First-principles data

compound  symmetry  case  method  remark  result  expt.
beryllium  P6_3/mmc, no. 194  at a pressure of 10 GPa  DFT-PBEsol  doubtful  phonon-limited resistivity at 300 K 3 μΩ cm  Be (α hcp, P63/mmc) at ambient pressure: resistivity 4 μΩ cm (293 K)
L12 LaPd3  -  under biaxial strain of -1.2% in the (001) plane  PET-OMAD-S (machine-learned potential)  without LO-TO splitting  highest zone-center phonon 193 cm⁻¹  -